Simulation summary

1. Y3TaO7 (P1): r2SCAN calculated bandgap 4.0 eV
2. CdIrF6 (R-3): HSE06 calculated bandgap 2.1 eV
3. Ba4InN (Cmcm): r²SCAN+rVV10 calculated bandgap 0.0 eV
4. La2MgPdO6 (R-3): HSE06 calculated bandgap 3.5 eV